{"compound": "polar orthorhombic hafnium dioxide", "space_group": "Pca2₁, no. 29", "system": "Hf-site Ta, charge -2, spin 1/2, about C1 symmetry, nucleus: Hf with 7 O at 2.05 to 2.44 Å, 3.09 Å from the atom with the most spin", "method": "DFT-HSE06", "remark": "hardly checked against measurements for such a metal; this charge is never the stable one; the electron may be partly the host's own; the isotropic part lacks core polarization", "principal ¹⁷⁷Hf hyperfine value (smallest in size) [MHz]": 13.3, "principal ¹⁷⁷Hf hyperfine value (middle in size) [MHz]": 16.4, "principal ¹⁷⁷Hf hyperfine value (largest in size) [MHz]": 26.3}